SrMoF7 (space group P21); r2SCAN+U (remark: without LO-TO splitting); highest Γ-point phonon frequency 641 cm^-1
BaYCo2O5 (space group P1); r2SCAN+U (remark: without LO-TO splitting); highest Γ-point phonon frequency 692 cm^-1
Hg3AsS4Cl (space group P63mc); r²SCAN (remark: without LO-TO splitting); highest Γ-point phonon frequency 384 cm^-1
CaCuAs (space group P63/mmc); r²SCAN (remark: without LO-TO splitting); highest Γ-point phonon frequency 249 cm^-1
CaYAgSe3 (space group P21/m); r²SCAN (remark: without LO-TO splitting); highest Γ-point phonon frequency 211 cm^-1
MgZnTe2 (space group P-4m2); r2SCAN+rVV10 (remark: without LO-TO splitting); highest Γ-point phonon frequency 280 cm^-1
BaV(AsO4)2 (space group C2/m); r2SCAN+U (remark: has imaginary modes; without LO-TO splitting); highest Γ-point phonon frequency 918 cm^-1
BaSrNbWO6 (space group F-43m); r2SCAN+U (remark: has imaginary modes; without LO-TO splitting); highest Γ-point phonon frequency 752 cm^-1
Sr6Ga2RuO12 (space group C2/m); r²SCAN (remark: without LO-TO splitting); highest Γ-point phonon frequency 755 cm^-1
NaP4N7 (space group C2/c); r²SCAN (remark: without LO-TO splitting); highest Γ-point phonon frequency 1385 cm^-1
In4Se3S2 (space group C2/m); r2SCAN+rVV10 (remark: without LO-TO splitting); highest Γ-point phonon frequency 259 cm^-1
Co2Al9 (space group P21/c); r²SCAN (remark: without LO-TO splitting); highest Γ-point phonon frequency 456 cm^-1
Pr2Fe2O3S2 (space group I4/mmm); r²SCAN (remark: without LO-TO splitting); highest Γ-point phonon frequency 492 cm^-1
SrSiF6 (space group R-3); r²SCAN (remark: has imaginary modes; without LO-TO splitting); highest Γ-point phonon frequency 720 cm^-1
SrHfSi3O9 (space group P-6c2); r²SCAN (remark: without LO-TO splitting); highest Γ-point phonon frequency 1121 cm^-1
CaB5O7F3 (space group Cmc21); r²SCAN (remark: without LO-TO splitting); highest Γ-point phonon frequency 1467 cm^-1